Simulation summary

## Cs2Te3 [Cmc21]
HSE results
calculated band gap: 1.26 eV

## Hf4GeN3 [P63/mmc]
HSE results
calculated band gap: 0.00 eV

## AlGaSb$_2$ [No. 115]
DD-RSH-CAM with spin-orbit coupling results
calculated band gap: 1.26 eV

## Ti$_3$ZnO$_7$ [No. 9]
HSE results
calculated band gap: 4.05 eV

## LiNa$_2$Si$_3$ [No. 15]
HSE results
calculated band gap: 1.29 eV

## Tl2ZnO2 [P3m1]
HSE results
calculated band gap: 1.05 eV

## RbRuOF5 [P1]
HSE results
calculated band gap: 2.22 eV

## Ag$_3$PO$_4$ [No. 218]
r²SCAN results
calculated band gap: 0.59 eV

## La8Ga7Si9 [P-6m2]
r2SCAN+rVV10 results
calculated band gap: 0.00 eV

## Bi$_2$KRbO$_6$ [No. 225]
r²SCAN results
calculated band gap: 0.00 eV

## B$_6$As [No. 166]
DD-RSH-CAM with spin-orbit coupling results
calculated band gap: 3.53 eV
experiment: band gap = 3.2 eV

## V$_3$InO$_9$ [No. 12]
r2SCAN+rVV10 results
calculated band gap: 2.59 eV

## Bi$_{13}$As$_2$ [No. 12]
r2SCAN+rVV10 results
calculated band gap: 0.00 eV

## WURb$_2$Sb$_2$O$_{12}$ [No. 3]
HSE results
calculated band gap: 3.69 eV

## Pt$_2$SbTe$_2$ [No. 194]
r2SCAN+D4 results
calculated band gap: 0.00 eV

## SnIn$_3$Pt$_4$Zr$_4$Li$_3$ [No. 160]
HSE results
calculated band gap: 1.41 eV